Calculated properties

Q: What does r2SCAN give for a tellurium-for-tantalum substitution in Ba$_2$LaTaO$_6$ [R$\bar{3}$, No. 148] (1 out of 4)?
A: The lattice constant a is 6.173 Å, the lattice constant c is 14.85 Å, the mean distance from the doped site to its 6 nearest neighbours is 2.062 Å and the change in volume per atom is 0.818 %.

Q: What does SOGGA give for a neutral nitrogen interstitial in B$_3$N$_2$As [P3m1, No. 156] (48-atom simulation cell, with respect to the elemental phases) (remark: doubtful: it includes the strain energy of another functional's geometry)?
A: The defect formation energy is 1.84 eV.

Q: What does rev-vdW-DF2 give for a neutral nitrogen vacancy (next to 2 Ta and 2 Zr) in ZrTa$_2$N$_4$ [Cmcm, No. 63] (supercell size: 42 atoms)?
A: The density of states within about 0.4 eV of the Fermi level is 0.356 states/eV per atom.

Task: estimate the PBEsol result for BiSb$_6$As [R3m, No. 160].
Answer: energy of formation 0.02 eV/atom

Task: estimate the rVV10 result for neutral interstitial hydrogen in Li$_2$PdBr$_6$ [P$\bar{3}$1m, No. 162] (27-atom simulation cell, with respect to the elemental phases) (remark: doubtful).
Answer: defect formation energy 0.21 eV

Task: estimate the HSE06 result for a neutral Te interstitial in Zn5SSe3Te [Cm] (30-atom cell).
Answer: calculated widest gap near the Fermi level 1.776 eV and calculated gap between filled and empty levels 1.776 eV

Task: estimate the HSE06 result for the (100) surface of CoPt4Cu5 [P-1] (8.5 Å film) (remark: doubtful: it includes the strain energy of another functional's geometry).
Answer: surface energy 1.78 J/m2

Task: estimate the MS-B86bl result for a copper-for-molybdenum substitution (10-fold site) in MoAl$_4$ [Cm, No. 8] (1 out of 6) (remark: doubtful: it includes the strain energy of another functional's geometry).
Answer: substitution energy 1.38 eV

Q: What does TASK give for a (0001) film of La2Pd6P (about 11 Å thick (on the ordered crystal's own axes))?
A: The density of states within about 0.2 eV of the Fermi level is 0.323 states/eV per atom.

Q: What does r²SCAN+D3(BJ)-ATM give for an indium-for-vanadium substitution in LaVO$_4$ [P2$_1$/c, No. 14] (1 out of 4)?
A: The substitution energy is 8.88 eV.

Q: What does HSE06 give for ZrMnP [Pnma, No. 62]?
A: The density of states within about 0.4 eV of the Fermi level is 0.381 states/eV per atom, the spin polarisation near the Fermi level is -2.22 % and the largest spin moment on one atom is 3.043 μB.

Q: What does r2SCAN give for an oxygen-for-carbon substitution (site 2 of 8) in Hf$_3$Ta$_4$NbC$_8$ [Cm, No. 8] (1 out of 24)?
A: The density of states within about 0.4 eV of the Fermi level is 0.259 states/eV per atom.